Compound; Symmetry; System; Method; Remark; Result; observed
PbF2; Fm-3m; -; PET-OMAD-S (machine-learned potential); -; incompressibility 68 GPa; bulk modulus 61 GPa (fluorite, mean cation polyhedral modulus, equals crystal's by symmetry)
GdLaON; P2/m; -; DFT-PBEsol; -; net magnetic moment μ 1.73 μB/atom; -
orthorhombic Cs4Au2PAs; Amm2, orthorhombic; -; DFT-PBEsol; -; "harmonic average of the effective mass of holes over crystal directions 0.733 m0; Voigt–Reuss–Hill shear modulus 6.17 GPa; VRH Young's modulus 16.64 GPa; largest normal-mode wavenumber at the simulation cell's Brillouin-zone center 295.8 cm-1; Poisson's ratio νH in the Hill approximation 0.349; longitudinal wave velocity of the polycrystalline aggregate 2.062 km s⁻¹"; -
trigonal Sr3S2Se; P-3m1, trigonal; -; GLLB-SC; -; electron effective mass 0.44 m0; -
tetragonal AgCu2Al; P4/mmm, tetragonal; -; DFT-PBEsol; -; formation enthalpy -0.10 eV atom⁻¹; -
CdMg4S2Se3; R3m; -; MACE-MPA-0+D3(BJ) (machine-learned potential); -; "Voigt–Reuss–Hill shear modulus 15.86 GPa; VRH Young's modulus 43.28 GPa; elastic stiffness constant C11 81.84 GPa; elastic stiffness constant C12 43.30 GPa; elastic stiffness constant C13 35.85 GPa; elastic stiffness constant C33 84.37 GPa"; -
orthorhombic Ni6FeSb; Cmmm, orthorhombic; -; DFT (LDA); -; net magnetic moment μ 0.48 μB/atom; -
KNa4Br5; R-3m; on the lattice of KNa4Cl5; hybrid DFT (HSE06); without LO-TO splitting; maximum zone-center phonon frequency (no LO-TO splitting) 232 cm-1; -
monoclinic potassium ozonide (KO3); P2_1, monoclinic; -; optB86b-vdW; doubtful: it includes the strain energy of another functional's geometry; formation enthalpy -0.77 eV atom⁻¹; KO3 (I4/mcm): formation enthalpy -62.2 kcal/mol (298 K)
monoclinic Sc2AlN3; C2/m, monoclinic; using the Sc2GaN3 cell parameters; DFT (r2SCAN); -; frequency of the lowest Γ-point optical mode (negative values denote imaginary frequencies) -83.50 cm-1; -
trigonal Ba3Au2Cd2As4; P-3m1, trigonal; -; MACE-MPA-0 (machine-learned potential); without LO-TO splitting; maximum zone-center phonon frequency (no LO-TO splitting) 149 cm-1; -
tetragonal ZrCuGeSi; P4/nmm, tetragonal; -; DFT (r2SCAN); -; "phonon resistivity ρph perpendicular to c at T = 300 K 18.45 μΩ-cm; c-axis resistivity due to electron-phonon scattering at 300 K 36.31 μΩ-cm; λ 0.436; electron MFP at 300 K 7.060 nm"; -